{"formula": "beta-Si3N4", "sg": "P63/m, no. 176", "case": "Nb atom occupying a Si lattice site (Nb_Si), spin-polarized, total moment 0 μB at charge state +1 and 1 μB at charge state 0", "xc": "HISS", "remark": "such values missed their lab check", "PL FWHM (0 K, electron capture, initial charge +1) [eV]": 0.57, "emission bandwidth at 0 K for hole capture by a center of charge 0 [eV]": 0.57}
{"formula": "HfO2(-111) (monoclinic, fluorinated, F coverage 18.3 nm⁻²)", "case": "O atom (bonded to H and C; donating an H bond to F) of intact adsorbed HCOOH, at a coverage of 0.76/nm²", "xc": "PBEsol ΔSCF on r2SCAN+rVV10 geometries", "remark": "not checked against measurements; the surface is metastable, as it has a lower form; a bond of the surface opens", "ΔE_B(O 1s) referenced to gas-phase HCOOH (O bonded to H and C) [eV]": 0.10}
{"formula": "cleavage of free AsH2(SH)⁺ into AsH2 and SH with the charge remaining on AsH2", "xc": "ωB97M-V//ωB97X-D3(BJ)", "remark": "not checked against measurements", "D(0 K) [eV]": 2.72}
{"formula": "heavily doped Ge (Fd-3m) with Tl substituting for 1.56% of the host atoms (6.8×10²⁰ cm⁻³)", "case": "periodic charge-neutral doping, pristine r2SCAN lattice constants, SOC not included, using the L-valley conduction band edge", "xc": "r²SCAN", "remark": "not checked against measurements", "valence-band shift ΔE_v relative to the undoped crystal, aligned at the host cores [eV]": 0.159, "Bloch spectral weight of the VB edge [%]": 91, "Tl character of the VBM [%]": 4.4, "conduction-band shift ΔE_c relative to the undoped crystal, aligned at the host cores [eV]": 0.051, "unfolded weight at the conduction band edge E_c [%]": 96, "Tl character at the bottom of the conduction band [%]": 0.7}